First-principles data

At the r2SCAN+rVV10 level, HfO2 (polar orthorhombic Pca2₁) doped with In on 6.25% of the cation sublattice and charge-balanced by vacancies on 1.56% of O sites (film orientation (111), biaxial strain 0%, one Hf30In2O63 SQS, switching path: uniform, polar ↔ spacer layer swap) (remark: not checked against measurements) shows an end-point energy difference of the switching path (final minus initial) at fixed dopant arrangement of 8.1 meV per formula unit, a Ps = ΔP/2 along the c axis of 50.2 μC cm⁻² and a projection of the spontaneous electric polarisation onto the film normal of 29.3 μC cm⁻².
According to r2SCAN+rVV10, the band of the C-C stretch of CH bonded to two C and Hf (mixed with the bend of CH bonded to two C and Hf; the higher in wavenumber of 2 such; 4 modes per cell) at the reacting site before the step O-Hf(C5H5)2Cl* + H2O → O-Hf(C5H5)2(OH)* + HCl (earlier: HfCp2Cl2 binds at O-H and loses Cl as HCl) on α-cristobalite SiO2(101) with 4.9 single silanols per nm² (1.6 nm² cell) has a mean bond length ⟨r⟩ of the stretching bonds of 1.415 Å and a bond-parallel Cartesian force constant k∥ between the two bonded atoms of 29.2 eV/Å².
At the DFT-r2SCAN level, interstitial oxygen near the interface between amorphous La2O3 and the underlying amorphous SiO2 (in amorphous La2O3, 3.3 Å away from interface 1, relaxed coordination 3 × La + 1 × O in charge state 0 and 4 × La in charge state -2) (remark: one site in one model; the defect moves or rebonds away from this site; not converged with the cell's size; the same calculation in HSE06 missed its lab check) shows a defect level (0/-2) above EV of a-La2O3 of 0.94 eV.
According to DFT-r2SCAN, an Ir dopant on a Ni site in NiAl (nickel monoaluminide) (Pm-3m, no. 221) (chemical-potential range limited by precipitation of the pure elements or by vacancies forming spontaneously, without other compounds as competing phases) (remark: not checked against measurements) has a defect formation energy of dissolved Ir, Ni-rich chemical potentials, bulk Ir reference of -0.52 eV and a defect formation energy of dissolved Ir, Al-rich chemical potentials, bulk Ir reference of -1.58 eV.
At the rev-vdW-DF2 level, an ordered monolayer of the carboxylic acid C3H6O2 (R-COOH → RCOO* + ½ H2, R = ethyl) on bare Ni(111) (4.81 molecules per nm², 1 per cell) (remark: not checked against measurements) shows a reaction energy per molecule relative to the uncoated surface and gas-phase molecules (negative = favorable) of -1.00 eV, a monolayer formation energy per unit area from the uncoated surface and the gas (negative if favourable) of -4.8 eV/nm² and a substrate workfunction (WF) before SAM deposition of 5.37 eV.
According to r2SCAN-D4//ωB97X-D3(BJ), the gas-phase ion-pair formation e⁻ + SbCl2(NEt2) → SbCl2⁻ + NEt2⁺ (rearranged) + e⁻ (remark: not checked against measurements; a ground state's spin is unsure) has an Eth (thermochemical, 0 K) of 5.68 eV.
According to HISS, a near-interface O vacancy complexed with 2 F atoms at o-HfO2(100)/a-SiO2 (in o-HfO2, 0.7 Å away from interface 1) (remark: one site in one model; a metastable level in HSE06; the same calculation in HSE06 missed its lab check) has a trap level Et(-1/-2) referenced to EV of orthorhombic HfO2 of 6.16 eV.
According to r2SCAN molecular dynamics, the recoil ejection of S from the surface of GaAs(100)-(2×2), ending in As-S pairs (surface-normal outward recoil, Er = 7.263 eV, S with 2 S-Ga / 1 S-As bonds to the surface, 0.35 Å below the topmost atom, lateral cell 1.28 nm², 0 K, one trajectory) has a local magnetic moment in the atomic spheres of the S at 8.2 fs of 0.00 μ_B, a local magnetic moment in the atomic spheres of the S at 17.11 fs of 0.00 μ_B, a local magnetic moment in the atomic spheres of the S at 25.59 fs of 0.00 μ_B, a local magnetic moment in the atomic spheres of the S at 37.97 fs of 0.06 μ_B, a local magnetic moment in the atomic spheres of the S at 53.56 fs of 0.87 μ_B and a local magnetic moment in the atomic spheres of the S at 71.24 fs of 0.96 μ_B.
At the HSE06 on r2SCAN+rVV10 geometries level, a free-standing (100) film of 6 cation layers cut from antipolar orthorhombic (Pbca) ZrO2 (indexed on a 10.1 × 5.3 × 5.1 Å cell, with 2 HF taken up on each face per 27 Å² cell) (remark: not checked against measurements; the bare film is only metastable; sensitive to the arrangement of H) shows a ΔIP vs. bare film (bulk VBM reference, mean of both surfaces) of 0.36 eV.
According to HSE06 ΔSCF on r2SCAN+rVV10 geometries, a C atom (in C10H24N3W; bonded to 3 H and C; 2.3 Å above the adsorbate-free surface's top heavy atom; one of 3 alike) of the adsorbed product of the step O-H* + W(NtBu)2(NMe2)2 → O-W(NtBu)2(NMe2)* + HNMe2 on hydroxylated monoclinic HfO2(-111) surface (2.3 terminal OH/nm², 2.3 bridging OH/nm²) (0.76 nm⁻² coverage) (remark: not checked against measurements; the product may have lower forms) has a core-level C 1s binding-energy shift (relative to C bonded to 3 H and C in gaseous W(NtBu)2(NMe2)2) of -0.54 eV.
At the LAK on r2SCAN geometries level, an O atom (bonded to 2 Ga and 1 Zn; 2.60 Å from the defect) at interstitial H (charge -1; as a hydroxyl; nearest metals Zn at 2.4 Å, Ga at 2.4 Å, Ga at 2.4 Å, Zn at 2.5 Å and Ga at 2.6 Å) in amorphous ternary oxide containing gallium and zinc in a mole ratio of 2 to 1 (remark: such values missed their lab check; a learned potential made the glass; metals trap two of the electrons; includes a lasting rearrangement of the glass) shows a C_Q(¹⁷O) of 4.51 MHz.
According to harmonic transition-state theory on RPBE//rev-vdW-DF2, Al(CH3CH(CH2)CH3)(CH3O)* ⟶ Al(CH3O)* + CH3CH(CH2)CH3* over the Al termination of D023-type ZrAl3(110) has a log10(k1/s⁻¹), forward step, T = 200 °C of 4.1, a log10(k1/s⁻¹), forward step, T = 300 °C of 5.6, a log10(k1/s⁻¹), forward step, T = 400 °C of 6.7 and a log10(k_rev/s⁻¹) at 300 °C, per site at unit coverages of 11.8.
At the DFT-HSE06 level, a Sc dopant on a Hf site neighboring an O vacancy in HfZrO4 (HZO) (Pc, no. 7) (polar orthorhombic phase, Hf and Zr in alternate (001) planes, charge 0, spin 1/2, on the O site with 2 Hf and 1 Zr at a mean 2.11 Å, about C1 symmetry, nucleus: O with 2 Hf at 2.09 to 2.34 Å and 2 Zr at 2.18 to 2.22 Å, 2.22 Å from the atom with the most spin) shows an isotropic hyperfine interaction with the oxygen-17 nucleus of -12.0 MHz, an anisotropic ¹⁷O hyperfine coupling constant b (A∥ = a + 2b) of -3.98 MHz, an integrated spin magnetization in the atom's Voronoi volume of 0.067 electrons, a s-projected spin magnetization within the atom's PAW sphere of 0.001 electrons and a p-orbital spin population in the atom's PAW sphere of 0.015 electrons.
According to DFT-r2SCAN, Sb_Si at the coincidence-site-lattice interface between Si-terminated NiSi2(111) and N-terminated TiN(111) (solute on the most open Si site, one per 0.88 nm², 7:12 cell match, 10.9° rotation, TiN strain -2.8% and -2.8%) (remark: not checked against measurements; an idealized interface, with no sites tried inside the TiN) has an E_seg vs. substitutional solute in bulk NiSi2 (E_seg < 0: segregation favored) of -1.23 eV.
According to DFT-HSE06, interstitial H in diamond-cubic Ge (Fd-3m) (at the measured lattice, charge 0, spin 1/2, about D3d symmetry, nucleus: Ge with 4 Ge at 2.45 Å, 6.95 Å from the atom with the most spin, mean of 6 alike) (remark: this charge is never the stable one; probably depends on the cell's size) has an integrated spin magnetization in the atom's Voronoi volume of 0.002 electrons and a s-projected spin magnetization within the atom's PAW sphere of 0.001 electrons.
At the rev-vdW-DF2 level, a parallel bilayer of H-WTe2 on SnS2 in AbC AbA stacking (stacking sequence read from the bottom up, capital letters denote anions, lattice-matched by strain) (remark: not checked against measurements; rough, as the gap is nearly or fully closed) shows an E_VBM − E_vac (top side) of -4.979 eV and a conduction band minimum relative to the top vacuum level of -4.954 eV.
At the PBEsol + harmonic transition-state theory on rescaled r2SCAN geometries and vibrations level, O hopping between interstitial positions in Ti3SiC2 (titanium silicon carbide) (P63/mmc, no. 194) (O on the C site with that C atom displaced, fastest direction, in the (001) plane, 1 bar each of H2O and H2, dilute limit, no compound formation) (remark: not checked against measurements; the lowest interstitial has a host atom off its site, which may take a high barrier to reach; reaching this path from the most stable site may cost more; beyond the dilute limit, so only a formal value) shows a common logarithm of the permeability coefficient in atoms per metre per second at 100 °C of 5.2, a common logarithm of the permeability coefficient in atoms per metre per second at 400 °C of 12.0 and a common logarithm of the permeability coefficient in atoms per metre per second at 800 °C of 15.3.
At the r2SCAN+rVV10 level, a CuInP2S6-type monolayer of CuInP2Se6 (at -1% biaxial strain, in a form with the mobile ion in the middle plane, moved towards the other metal, on the polar form's lattice) (remark: not checked against measurements) shows a relative energy with respect to the polar structure of 74.11 meV per 10-atom cell.
According to r2SCAN+rVV10 + spin-orbit coupling, free-standing 2H-WS2 monolayer with Lu at the W site (remark: such values missed their lab check) has an ε(−1/−2) − Ev of 1.73 eV, an Ec − ε(−1/−2) of -0.02 eV and a (-1/-2) charge transition level relative to the vacuum level of -4.00 eV.
According to PBE0-D3(BJ)//ωB97X-D3(BJ), the reactant complex of the gas-phase insertion MoCp2Cl2 + SiCl2 → Mo(SiCl3)Cp2Cl (singlet) (remark: not checked against measurements) has an enthalpy minus the summed enthalpies of the isolated reactants, all at 298 K of -93.0 kJ mol⁻¹.
According to DFT-r2SCAN, an O atom (bonded to 2 In and 1 Zn at 1.89 to 2.09 Å) in amorphous In-Ga-Zn oxide (In:Ga:Zn = 3:1:1) (defect-free, quenched sample 8) (remark: such values missed their lab check; a learned potential made the glass) has a C_Q(¹⁷O) of 4.51 MHz and a quadrupolar asymmetry of 0.38.
At the DFT-r2SCAN level, a freestanding 0.52 nm (010) film of PdSi (palladium monosilicide) (Pnma, no. 62) (number of atomic layers: 3, T: 300 K, transport axis: [100]) (remark: not checked against measurements) shows a width-normalised ballistic conductance for a chemical potential shift of -0.2 eV of 2.12 G₀/nm, a width-normalised ballistic conductance for a chemical potential shift of -0.1 eV of 2.31 G₀/nm, a width-normalised ballistic conductance for a chemical potential shift of +0.1 eV of 2.93 G₀/nm and a width-normalised ballistic conductance for a chemical potential shift of +0.2 eV of 3.48 G₀/nm.
According to HSE06 on r2SCAN geometries, an O atom (bonded to 1 In and 2 Ga at 1.85 to 2.17 Å) in amorphous In-Ga oxide (In:Ga = 1:5) (defect-free, quenched sample 5) (remark: such values missed their lab check; a learned potential made the glass) has a C_Q(¹⁷O) of 6.46 MHz.
According to HSE06 on r2SCAN geometries, an H atom (neighbours In at 1.82 Å (which has 5 O), In at 1.87 Å (5 O); nearest O at 2.56 and 2.72 Å) at interstitial H (charge -1; as H on metal; nearest metals In at 1.8 Å, In at 1.9 Å, Zn at 2.6 Å, In at 3.2 Å and Zn at 3.5 Å) in amorphous ternary oxide containing indium and zinc in a mole ratio of 2 to 1 (remark: such values missed their lab check, which had only other elements; a learned potential made the glass; usually not the lowest form at this charge) has a ²H C_Q of 0.080 MHz and a quadrupolar asymmetry of 0.11.
According to DFT-r2SCAN, B on Si's site next to Cl on C's site in 4H-SiC (P63mc) (4H polytype, charge +2, on the Si site with 4 C at 1.88 to 1.89 Å and the C site with 4 Si at 1.88 to 1.90 Å, atom: C with 1 B at 1.64 Å and 3 Si at 1.90 to 1.93 Å, 1.6 Å from the defect) has a ground-state q_Bader(C) of -2.60 e and a change in C Bader charge relative to the perfect crystal of 0.13 e.
According to optB88-vdW//rev-vdW-DF2, the reaction Sc(N(CH3)2)3* → Sc(CH3NCH2)(N(CH3)2)2* + H* on Sc/Si-terminated ScSi(010) (axes c < a < b) (remark: the same calculation in rev-vdW-DF2 missed its lab check; the barrier may be too low, as DFT didn't follow the whole path) has an activation barrier relative to the adsorbed reactant of 0.79 eV and a transition-state level on the energy profile, with the gas-phase reactant as zero of -3.25 eV.
At the PBEsol ΔSCF on r2SCAN+rVV10 geometries level, an In atom (in C4H12InN2; bonded to 2 N, and to 2 O of the surface) of the adsorbed product of the step O-H* + In(NMe2)3 → O-In(NMe2)2* + HNMe2 on (0001)-oriented wurtzite-phase ZnO, surface-hydroxylated to 5.6 bridging OH groups/nm² (0.92 nm⁻² coverage) (remark: its lab check passed, but had no case like this; the slab has an unscreened polarization field; the slab's own field lowers the top's lines by roughly 0.2 eV against the substrate's; its calibration, in a metal, may not carry over; the product may have lower forms) shows an In 3d5/2 BE (vs. E_vac of the adsorbate-free surface, one-point calibration to experiment) of 447.07 eV.
According to rev-vdW-DF2, the band of the umbrella of SiH3 bonded to Si (one mode per cell) at the reacting site after the step SiH4(g) → SiH3* + H* (at two neighbouring top atoms (bare Si and bare Si)) on otherwise H-covered Si(111) (1.2 nm² cell) (remark: not checked against measurements; the product may have lower forms) has an IR intensity per cell with the field normal to the surface of 100 km/mol.
According to DD-PBE0 on HSE06 geometries, B on Al's site next to Y on Al's site in wurtzite AlN (P63mc) (charge +1, spin 1/2, about Cs symmetry, nucleus: Al with 4 N at 1.87 to 1.89 Å, 4.61 Å from the atom with the most spin, mean of 2 alike) has a quadrupole coupling constant CQ(²⁷Al) of -1.48 MHz and an integrated spin magnetization in the atom's Voronoi volume of 0.004 electrons.
At the HSE06-D3(BJ)//r2SCAN+rVV10 level, the reaction GaCH3(g) → GaCH3* (adsorption of a growth species) on clean InSb(110) (1.80 nm² cell) (remark: not checked against measurements) shows an adsorbate binding energy Eb (negative if bound) of -1.58 eV.
According to LAK on r2SCAN geometries, a Ga atom (bonded to 4 O; 3.60 Å from the defect) at an O vacancy holding two H (charge 0; as two H on metals; the missing O was bonded to 2 In, 1 Ga and 1 Zn; nearest metals In at 2.0 Å, Ga at 2.3 Å, Zn at 2.6 Å, In at 2.6 Å and Zn at 3.5 Å) in amorphous InGaZnO4 with a low mass density of 4.75 g cm⁻³ (remark: such values missed their lab check; a learned potential made the glass; includes a lasting rearrangement of the glass) has a ⁷¹Ga quadrupolar coupling constant C_Q of -17.8 MHz.
At the DFT-r2SCAN level, an O atom (bonded to 2 Ga and 1 Zn; 3.63 Å from the defect) at an O vacancy holding one H (charge +1; as H on metal; the missing O was bonded to 2 Ga and 1 Zn; nearest metals Ga at 1.8 Å, Zn at 2.0 Å, Ga at 2.8 Å, Zn at 3.3 Å and Ga at 3.5 Å) in amorphous In-Ga-Zn oxide (In:Ga:Zn = 1:3:2) (remark: such values missed their lab check; a learned potential made the glass; includes a lasting rearrangement of the glass) shows a C_Q(¹⁷O) of 5.71 MHz and a quadrupolar asymmetry of 0.52.